DFT results

r2SCAN+rVV10 predicts that the reaction [C2H3O2]* + MoF6 → F* + [C2H3O2]MoF5* at a full inhibitor layer of acetic acid (bound by AcOH → C2H3O2* + ½ H2; 7.4 per nm²) on bare W(110) (1.48 nm² cell) has a Bader charge of the reacting W atom at the transition state of 0.16 e, a Bader charge of the reacting O atom at the transition state of -1.22 e, a Bader charge of the reacting Mo atom at the transition state of 2.93 e and a Bader charge of the reacting F atom at the transition state of -0.69 e.